Computed values

Formula & System & Theory & Remark & Result \\
\hline
perovskite-phase BaZrO3 with 2 nitrogen substituted for oxygen and 1 oxygen vacancy for every 8 formula units & most stable of the arrangements considered, mechanically free, symmetry Pm, pseudocubic a, b, c from shortest to longest & DFT-PBEsol & the same calculation in r2SCAN+rVV10 missed its lab check; functionals disagree on whether it's polar; the cell is polar, so this may be a frozen ferroelectric's response; its symmetry isn't settled & soft-mode frequency along a 111 cm-1; soft-mode frequency along b 116 cm-1; soft-mode frequency along c 93 cm-1; soft-mode share of the ionic permittivity along a 0.13; soft-mode share of the ionic permittivity along b 0.10; soft-mode share of the ionic permittivity along c 0.25 \\
perovskite-phase SrZrO3 with 1 gallium and 1 tantalum co-substituted for zirconium in every 8 formula units & lowest-energy config. found, stress = 0, SG P-1, pseudocubic a ≤ b ≤ c & DFT (LDA) & the same calculation in r2SCAN+rVV10 missed its lab check & soft-mode frequency along a 89 cm-1; soft-mode frequency along b 163 cm-1; soft-mode frequency along c 80 cm-1; soft-mode share of the ionic permittivity along a 0.12; soft-mode share of the ionic permittivity along b 0.10; soft-mode share of the ionic permittivity along c 0.19 \\
MgO in the rock-salt structure with Be occupying 6 of the 16 Mg sites in the cell & one quasirandom arrangement, vanishing stress tensor, sp. gr. P1, pseudocubic directions labeled so that a ≤ b ≤ c & r²SCAN+rVV10 & this method missed its lab check; the rock-salt cell is probably only metastable; the rock-salt cell is far from its ideal form & soft-mode frequency along a 175 cm-1; soft-mode frequency along c 693 cm-1; soft-mode share of the ionic permittivity along a 0.12; soft-mode share of the ionic permittivity along b 0.18; soft-mode share of the ionic permittivity along c 0.13 \\
(La, Sc) co-substituted perovskite CaTiO3 (4 La on Ca sites and 4 Sc on Ti sites per 8 formula units) & one quasirandom arrangement, vanishing stress tensor, sp. gr. P1, pseudocubic directions labeled so that a ≤ b ≤ c & DFT (LDA) & the same calculation in r2SCAN+rVV10 missed its lab check; the perovskite cell's tilts and polarity may come from its cation order; the cell is polar, so this may be a frozen ferroelectric's response & soft-mode frequency along a 59 cm-1; soft-mode frequency along b 157 cm-1; soft-mode frequency along c 59 cm-1; soft-mode share of the ionic permittivity along a 0.61; soft-mode share of the ionic permittivity along b 0.10; soft-mode share of the ionic permittivity along c 0.22 \\
perovskite BaZrO3 supercell of 8 formula units with 2 Zr replaced by Sc and 1 O removed & lowest-energy supercell configuration found, free of stress, orthorhombic Amm2, pseudocubic cell edges a ≤ b ≤ c & DFT (LDA) & the same calculation in r2SCAN+rVV10 missed its lab check; functionals disagree on whether it's polar; the cell is polar, so this may be a frozen ferroelectric's response & soft-mode frequency along a 124 cm-1; soft-mode frequency along b 124 cm-1; soft-mode frequency along c 104 cm-1; soft-mode share of the ionic permittivity along a 0.15; soft-mode share of the ionic permittivity along b 0.15; soft-mode share of the ionic permittivity along c 0.44 \\
perovskite cell of 8 SrHfO3 units with 4 of its hafnium atoms replaced by tin & one special quasirandom structure relaxed to zero stress, space group P-1, pseudocubic a ≤ b ≤ c & DFT-PBEsol & the same calculation in r2SCAN+rVV10 missed its lab check & soft-mode frequency along a 131 cm-1; soft-mode frequency along b 139 cm-1; soft-mode frequency along c 220 cm-1; soft-mode share of the ionic permittivity along a 0.15; soft-mode share of the ionic permittivity along b 0.14; soft-mode share of the ionic permittivity along c 0.18 \\
(Bi, Sc) co-substituted perovskite CaTiO3 (2 Bi on Ca sites and 2 Sc on Ti sites per 8 formula units) & one quasirandom arrangement, vanishing stress tensor, sp. gr. P1, pseudocubic directions labeled so that a ≤ b ≤ c & DFT-PBEsol & the same calculation in r2SCAN+rVV10 missed its lab check; the perovskite cell's tilts and polarity may come from its cation order; the cell is polar, so this may be a frozen ferroelectric's response & soft-mode frequency along a 159 cm-1; soft-mode frequency along b 102 cm-1; soft-mode frequency along c 134 cm-1; soft-mode share of the ionic permittivity along a 0.12; soft-mode share of the ionic permittivity along b 0.14; soft-mode share of the ionic permittivity along c 0.11 \\
coherent, periodic (110) multilayer of perovskite-phase SrTiO3 and SrZrO3 & (2,2) stacking, σ = 0, Pc, pseudocubic setting, a ≤ b & DFT (LDA) & the same calculation in r2SCAN+rVV10 missed its lab check; the cell is polar, so this may be a frozen ferroelectric's response; omits the quantum motion that keeps real SrTiO3 non-polar & soft-mode frequency along a 69 cm-1; soft-mode frequency along b 69 cm-1; soft-mode frequency along c 151 cm-1; soft-mode share of the ionic permittivity along a 0.15; soft-mode share of the ionic permittivity along b 0.15; soft-mode share of the ionic permittivity along c 0.18 \\